First-principles data

At the PBEsol level, a neutral Ni-site vacancy (V_Ni) (next to 3 As) in La2Ni2AsP [P-6m2] (24-atom cell, from the pure elements) shows an E_f of 0.75 eV.
At the PBEsol level, Si substituting for Al (7-fold site) in Mg3Ag2Al7 [R-3m] (1 in 28) (remark: doubtful) shows a N(E) within ~0.4 eV of EF of 0.341 states/eV per atom.
At the r2SCAN level, a Cr dopant on a Cd site (Cr_Cd) in rock-salt cadmium selenide (1 in 27) shows a unit-cell parameter a of 5.675 Å, a ⟨dNN⟩ (dopant site, 6-fold coordination) of 2.636 Å and a change in average atomic volume of -0.561 %.
According to BEEF-vdW, Ca2Pt4CuGe3 [P-4m2] has a N(E) within ~0.4 eV of EF of 0.489 states/eV per atom.
At the PBEsol level, a neutral N-site vacancy (V_N) (site 3 of 8) in ordered In0.25Al0.75N [Pm] (32-atom cell, from the pure elements) shows an E_f of 3.58 eV.
At the LDA level, Y3AlSe2 (001) [Immm] (19.0 Å film) shows a N(E) within ~0.2 eV of EF of 0.302 states/eV per atom.
At the r2SCAN+D3(BJ) level, the (001) surface of SrLa2SnO6 [P21/c] (12.0 Å film) shows an electron affinity (EA) of 2.73 eV.
At the PBEsol level, MgAg8In2 [C2/m] shows an average volume per atom of 17.6 Å³/atom.
At the MGGAC level, an I dopant on a S site (I_S) (8-fold site) in CeS2 (cerium disulfide) [P4/nmm] (1 in 16) (remark: doubtful: the cells may be in different spin or electronic states, so their differences needn't come from the stated change) shows a total spin magnetic moment of the cell of 6.277 μ_B.
At the HSE06 level, Ta2NbMo3 [P4/mmm] shows a N(E) within ~0.4 eV of EF of 0.645 states/eV per atom.
According to r2SCAN, Rh5Pd [P4/mmm] has an E_f of 0.03 eV per atom.
According to HSE06, ordered CsI0.5Br1.5 [Cm] has a mean shortest distance from Br to any other atom of 2.982 Å and a mean shortest distance from I to any other atom of 2.613 Å.
According to r2SCAN, BaSr3Mg4Ag4 [Amm2] has a crystal density of 4.399 g/cm3, an avg. NN distance rNN of 3.063 Å, a unit-cell parameter a of 6.541 Å, a lattice constant b of 6.536 Å, a c-axis lattice parameter of 16.40 Å and an average distance from Ba to its 9 nearest neighbors of 3.596 Å.
According to PBEsol, an Al dopant on a Ga site (Al_Ga) in AgCd2GaS2Se2 [Pm] (1 in 4) has an energy of substitution of -0.72 eV.
According to LDA, a 2D sheet of MoSeTe [P6_3mc] (2 layers) (remark: doubtful) has a hole effective mass (harmonic mean over directions) of 1.761 m_0.
According to r2SCAN, a Pb dopant on a Fe site (Pb_Fe) in tetrataenite (NiFe) (1 in 16) (remark: doubtful) has a total spin magnetic moment of the cell of 53.2 μ_B.